* Mg2SeS3 [Pm]: DFT-PBEsol (remark: doubtful: it relaxed to a cell whose proportions differ from the given one's by over 8%) CBM effective mass 0.23 m₀
* ZnCd₃CaTe₅ [R3m]: DFT-r2SCAN CBM effective mass 0.13 m₀
* TaCu₃SeS₂Te [Cm]: AM05 (remark: doubtful) CBM effective mass 1.07 m₀
* SrCaS2O8 [P-3m1]: r²SCAN+rVV10 CBM effective mass 0.69 m₀
* TiSn₂O₄ [P-3m1]: DFT (LDA) (remark: doubtful) CBM effective mass 1.17 m₀
* LuLiRb₂F₆ [Fm-3m]: DFT-r2SCAN CBM effective mass 0.50 m₀
* HgSnSe₂ [R3m]: TASK CBM effective mass 0.43 m₀
* NiScAs [F-43m]: DFT-PBEsol (remark: doubtful) CBM effective mass 1.02 m₀
* rocksalt NaBr, uniaxial strain ∥ [110]: +1%: rSCAN CBM effective mass 0.32 m₀
* Zn₃Be₂S₂Se₃ [R3m]: DFT-r2SCAN CBM effective mass 0.20 m₀
* In₂TlCsBr₄ [P2/m]: AM05 (remark: doubtful) CBM effective mass 0.40 m₀
* GaB₂P₂Sb [P3m1]: HISS CBM effective mass 0.30 m₀
* MgBa₂P₂ [Cmc2₁]: r²SCAN+D4 CBM effective mass 0.46 m₀
* Al₂CuAsSe₂ [I-4m2]: LDA+U CBM effective mass 0.16 m₀
* Mg₂Ge₂P₃As [C2]: HISS CBM effective mass 0.34 m₀
* GaLi₂BSe₄ [I-4]: DFT-PBEsol CBM effective mass 0.46 m₀